## In2GaSe3 [Cm], sheet, 2 layers
PBE+D3(BJ) results
remark: doubtful
electron affinity: 4.42 eV

## (100) SrAgSF surface [No. 129], 8.1 Å thick layer
PBEsol results
surface energy: 0.77 J/m²

## SiAsPO₇ [No. 4]
r2SCAN results
remark: doubtful: it includes the strain energy of another functional's geometry
energy of mixing from SiP2O7 and SiAs2O7 in the P21/c structure: 6.304 meV/atom

## ordered Sc₀.₅In₀.₂₅Ga₀.₂₅N [No. 11], gallium-site cadmium, on 1 of 4 sublattice sites
r2SCAN results
remark: doubtful: it includes the strain energy of another functional's geometry
substitution energy: 2.48 eV

## rock-salt cadmium(II) oxide
SevenNet-l3i5 (machine-learned potential) results
shear modulus (Hill average): 42.17 GPa
Young's modulus (Hill average): 113.9 GPa
elastic constant C11: 180.0 GPa
elastic constant C12: 101.1 GPa
elastic constant C44: 44.09 GPa
Poisson's ratio (Hill average): 0.351

## PtNiGeSi [P21/m]
MACE-MPA-0 (machine-learned potential) results
shear modulus (Hill average): 56.86 GPa
Young's modulus (Hill average): 151.0 GPa

## AgAlSeS [No. 24]
MACE-MPA-0 (machine-learned potential) results
transverse speed of sound in a polycrystal: 1.921 km/s
elastic Debye temperature: 224.8 K

## HfNbSe4 [P2/m], sheet, 2 layers
r2SCAN+rVV10 results
density of states within about 0.2 eV of the Fermi level: 0.394 states/eV per atom

## ordered Ge₀.₁₂₅Si₀.₈₇₅ [No. 156], germanium-site bismuth, on 1 of 4 sublattice sites
LAK results
remark: doubtful: it includes the strain energy of another functional's geometry
substitution energy: 2.32 eV

## PtPdSi₂ [No. 31]
WC results
calculated band gap: 0.00 eV

## (101̄0) wurtzite magnesium telluride surface, 8.0 Å thick layer
LDA results
calculated smallest direct gap: 2.339 eV
measured: bulk MgTe (β, wurtzite, P63mc): band gap = 3.49 eV (direct)

## (0001) corundum-type indium sesquioxide surface, 19.3 Å thick layer
PBEsol results
surface energy: 1.21 J/m²

## W₂Mo [No. 164], neutral vacancy on the molybdenum sublattice, supercell size: 27 atoms, chemical potential limit: Mo-rich
r2SCAN+SOC results
remark: doubtful: it includes the strain energy of another functional's geometry
formation energy: 3.34 eV

## Pt4Se5S3, sheet
optB88-vdW results
remark: doubtful: it includes the strain energy of another functional's geometry
energy of mixing from PtS2 and PtSe2 as such sheets: 5.170 meV/atom

## KPb₂ [No. 227]
PBEsol results
density of states within about 0.4 eV of the Fermi level: 0.391 states/eV per atom

## SrCa2PbO [P4/mmm]
MACE-MPA-0 (machine-learned potential) results
volume: 25.1 Å³ per atom